1. oxygen interstitial (O_i) in a-In-Ga-Zn-O with In:Ga:Zn = 4:1:1, charge state -1, O–Ga bond length 1.99 Å, O–In bond lengths 2.18 and 2.25 Å: r²SCAN (remark: a learned potential made the glass) Bader charge of that O -0.97 e
2. oxygen interstitial (O_i) in a-In-Ga-Zn-O with In:Ga:Zn = 2:1:3, charge state -1, O–Ga bond length 1.94 Å, O–Zn bond lengths 1.94 and 1.96 Å: r²SCAN (remark: a learned potential made the glass) Bader charge of that O -1.00 e
3. interstitial O in amorphous In-Ga-Zn oxide (In:Ga:Zn = 5:1:3), charge -1, with O bonded to Ga at 2.01 Å, Zn at 2.02 Å, In at 2.12 Å, In at 2.14 Å: r²SCAN (remark: a learned potential made the glass) Bader charge of that O -1.28 e
4. oxygen interstitial in a-InGaZnO4, charge -1, with O bonded to Ga at 1.96 Å, Zn at 1.97 Å, Zn at 2.11 Å, In at 2.13 Å: r²SCAN (remark: a learned potential made the glass) Bader charge of that O -1.16 e
5. oxygen interstitial (O_i) in a-In-Ga-Zn-O with In:Ga:Zn = 1:4:1, charge -1, with O bonded to Ga at 1.94 Å, Zn at 2.01 Å, Ga at 2.13 Å: r²SCAN (remark: a learned potential made the glass) Bader charge of that O -0.98 e
6. oxygen interstitial (O_i) in a-In-Ga-Zn-O with In:Ga:Zn = 3:1:2, total charge -1, r(O–Zn) = 1.89 Å, 1.93 Å, 1.96 Å: r²SCAN (remark: a learned potential made the glass) Bader charge of that O -1.03 e
7. interstitial O in amorphous In-Ga-O with an In/Ga atomic ratio of 1/2, charge state -1, O–Ga bond length 1.96 Å, O–In bond lengths 2.12 and 2.17 Å: r²SCAN (remark: a learned potential made the glass) Bader charge of that O -1.04 e
8. oxygen interstitial (O_i) in a-In-Ga-Zn-O with In:Ga:Zn = 2:1:2, charge -1, with O bonded to In at 2.14 Å, In at 2.26 Å, In at 2.30 Å, In at 2.60 Å: r²SCAN (remark: a learned potential made the glass) Bader charge of that O -1.10 e